Simulation summary

## hexagonal gallium mononitride, Rh interstitial, charge -1, atom: Ga with 4 N at 1.93 to 2.01 Å and 1 Rh at 2.49 Å, 2.5 Å from the defect
HSE06 ΔSCF on r2SCAN geometries results
remark: such values missed their lab check, which had only other elements
Ga 2p core-level shift relative to the perfect crystal: -0.84 eV

## HfO2-on-GaN heterostructure with (0001) substrate orientation, Ga atom (bonded to 4 N at 1.90 to 1.98 Å; 1.9 Å from the defect's centre; 1.6 Å into the GaN from the interface at the N face (000-1) of GaN) at an N dangling bond (backed by three Ga) (charge -1; 0.9 Å into the GaN from the interface at the N face (000-1) of GaN) in a stack
HSE06 ΔSCF results
remark: atoms' shifts narrowly missed their lab check; one small model of the interface
Ga 2p binding energy shift with respect to the same atom without the defect: -0.74 eV